Ba2SrTeO6 (space group C2/m, monoclinic) by r2SCAN → volume 15.9 Å³/atom
Sr3SnSe4 (space group R-3m, rhombohedral) by HSE06 → computed least direct gap 2.07 eV
LiCaAu (space group F-43m, cubic), (110) facet by r2SCAN → work function 2.87 eV
HfNI (space group R-3m) by r2SCAN+rVV10 → density 8.58 g/cm³, energy above competing phases 40 meV/atom, cohesive energy 5.95 eV/atom
KLiNb2O6 (space group R3, rhombohedral) by HSE06+D3 → net moment 0.00 μB/atom
Cs3Bi2Cl9 (space group P-3m1, trigonal) by r2SCAN+rVV10 → net moment 0.00 μB/atom
Ca2La3Al2Si8 (space group Immm, orthorhombic) by PBE → energy of formation -0.47 eV/atom
ZrNiSi (space group F-43m) by r2SCAN → density 6.08 g/cm³, cohesive energy 5.88 eV/atom
Si: silicon with 1 As and 1 B added, and 1 Si removed, in charge state +1, structure a62224 by PBEsol → energy from the start -0.19 eV
half-Heusler ZrIrSb, H interstitial (H_{i}) by r2SCAN+rVV10, against HSE06's band edges → defect's donor level, below the conduction-band bottom 0.85 eV, defect's acceptor level, above the valence-band top 1.24 eV, defect's deepest level, from the nearer band edge 0.85 eV
LaAlH6 (space group R-3m, rhombohedral) by HSE06 → computed least direct gap 4.04 eV
2H-CuInO2 (space group P63/mmc) by HSE06 → computed least direct gap 2.68 eV